Simulation summary

r²SCAN run on Ca3Mn2P4 in C2/m finished: volume = 20.6 Å³/atom
HSE run on wurtsalt ZnZrN2 finished: least vertical distance from the electrons' band to the next, near its edge, in HSE06, up to 5 eV = 1.65 eV